First-principles data

With DFT-PBEsol, we obtain for FePd2Ag (P4/mmm, No. 123) an average DOS within approximately ±0.4 eV of the Fermi level of 0.708 states/eV per atom, a DOS spin polarization near EF of -51.92 %, a largest atomic spin magnetic moment of 2.974 μB, a magnetocrystalline anisotropy energy E_MCA (positive favors an easy axis) of -0.043 meV per atom, a volumetric magnetocrystalline anisotropy Kmc (positive for easy axis, negative for easy plane) of -0.475 MJ/m³ and an orbital contribution to the magnetic moment of the most magnetic element of 0.064 μB.
With HISS, we obtain for MnIr2Co (P4/mmm, No. 123) an average DOS within approximately ±0.4 eV of the Fermi level of 0.497 states/eV per atom, a DOS spin polarization near EF of 17.60 % and a largest atomic spin magnetic moment of 3.857 μB.